Simulation summary

Crystal & Symmetry & Functional & Formation energy from the elements [eV per atom] \\
\hline
D022 VNi3 & I4/mmm & DFT (PBEsol) & -0.3 \\
potassium gallium telluride KGaTe₂ & I-42d & r2SCAN meta-GGA & -0.8 \\